Calculated properties

When a neutral vacant C site (site 1 of 2) in Hf4C3S [P63/mmc] (vs. pure elements, 48 atoms/cell) is calculated with GGA-PBEsol, the defect formation energy is 1.6 eV.
We ran GGA-PBEsol on a neutral vacant S site in Y4PtSe2S [P2/m] (vs. pure elements, 32 atoms/cell) and found that its defect formation energy is 4.6 eV.
We ran AM05 on a neutral Xe interstitial in CaIn2PbCl6 [R3] (30-atom cell, from the pure elements) (remark: doubtful: it includes the strain energy of another functional's geometry) and found that its defect formation energy is 0.9 eV.
We ran HSE on a neutral vacant Ge site (site 3 of 15) in Ge15C [P1] (Ge-rich environment, 32 atoms per supercell) (remark: doubtful: it includes the strain energy of another functional's geometry) and found that its defect formation energy is 2.6 eV.
When a neutral Pt vacancy (next to 6 Fe and 6 Pt) in Fe4Pt5 [I4/mmm] (27-atom cell, Pt-rich) is calculated with MACE-MPA-0 (machine-learned potential), the defect formation energy is 1.7 eV.
We ran SevenNet-0 (machine-learned potential) on a neutral vacant H site in LiH2AsOF6 [Imma] (vs. pure elements, 44 atoms/cell) and found that its defect formation energy is 3.5 eV.
When a neutral vacant Rh site (next to 12 Rh) in intermetallic MoRh7 [Fm-3m] (Rh-rich environment, 32 atoms per supercell) is calculated with r²SCAN+D3(BJ)-ATM, the defect formation energy is 2.0 eV.
We ran SevenNet-0 (machine-learned potential) on the neutral Ca self-interstitial in intermetallic CaZn [Cmcm] (Ca-rich environment, 24 atoms per supercell) (remark: doubtful: it relaxed to a cell whose proportions differ from the given one's by over 8%) and found that its defect formation energy is 1.7 eV.
When neutral He in an interstitial position in intermetallic Ag2Cu [P4/mmm] (Ag-rich environment, 24 atoms per supercell) is calculated with PET-OMat-S (machine-learned potential), the defect formation energy is 1.7 eV.
When a neutral vacant Mn site (site 2 of 2) in Mn3Si2Te6 [P-31c] (vs. pure elements, 44 atoms/cell) is calculated with MACE-MPA-0 (machine-learned potential) (remark: not the ground state), the defect formation energy is 0.3 eV.
We ran vdW-DF3-opt1 on a neutral vacant Hf site (site 4 of 4) in Hf5ZrTi2N4 (hafnium zirconium titanium nitride) [P1] (vs. pure elements, 36 atoms/cell) (remark: doubtful: it includes the strain energy of another functional's geometry) and found that its defect formation energy is 4.2 eV.
We ran r²SCAN+D3(BJ)-ATM+SOC on a neutral vacant Sc site (9-fold site) in intermetallic Sc3IrGa3 [C2/m] (vs. pure elements, 42 atoms/cell) (remark: doubtful: it includes the strain energy of another functional's geometry) and found that its defect formation energy is 3.6 eV.